Computed values

a shorted capacitor of tetragonal (P4mm) BaTiO3 (001) on SrO-ended SrRuO3(001) and under Ir(001) (17 cation planes thick, ending in TiO2, cubic perovskite SrRuO3 and fcc Ir strained to fit the film, abrupt single-domain model, polarized away from the top interface, at the interface that the polarization points toward) was studied in r²SCAN+rVV10 (remark: not checked against measurements), where its area-normalised count of contacts from film titanium to electrode oxygen equals 6.4 per nm², its d_min(Ti_film–O_electrode) equals 1.82 Å, its avg. contact length, film Ti to electrode O equals 1.82 Å, its area-normalised count of contacts from film oxygen to electrode strontium equals 25.4 per nm², its d_min(O_film–Sr_electrode) equals 2.83 Å and its avg. contact length, film O to electrode Sr equals 2.83 Å.